First-principles data

crystal & symmetry & method & intraband plasma frequency [eV] & rms Fermi velocity ⟨v_F²⟩^(1/2) [×10⁵ m/s] & electrical resistivity times electron MFP [×10⁻¹⁶ Ω m²] & smallest principal plasma frequency [eV] & ħω_p (max) [eV] & figure of merit ρλ along the optimal transport axis [×10⁻¹⁶ Ω m²] \\
\hline
Zr$_{10}$Ir$_{3}$Pt$_{3}$ & P$\bar{6}$2m & r2SCAN meta-GGA & 2.86 & 2.56 & 16.8 & 2.15 & 3.92 & 9.76 \\
SrPt$_{4}$ZnSb & R$\bar{3}$ & r2SCAN meta-GGA & 2.21 & 4.01 & 43.5 & 1.90 & 2.73 & 32.9 \\